Calculated properties

In-Ga-Zn oxide (amorphous, 1:4:1 metal atomic ratio), O atom (neighbours Ga at 1.86 Å (which has 4 O), Ga at 1.87 Å (4 O), In at 2.18 Å (5 O)), defect-free quenched configuration #3, spectral broadening 1 eV, measured ZnO peak used as the energy calibration standard by r2SCAN with half a core hole (remark: not checked against measurements; a learned potential made the glass) => O K-edge XAS peak cross-section (1st of 3 peaks) 1.17 Mb, oxygen K-edge photoabsorption cross section at peak 2 of 3 1.27 Mb, maximum cross-section of the 3rd of 3 peaks in the O K-edge absorption spectrum 0.49 Mb
clean Au(111) surface after uptake of 6.9 O atoms/nm², reaction H2O(g) → O(surface) + H2(g), A = 0.87 nm² per surface cell by r2SCAN+rVV10 (remark: this method missed its lab check; a rebuilt layer, which a real surface needn't reach) => average ΔE of reaction over the coverage range from zero to the present coverage 2.29 eV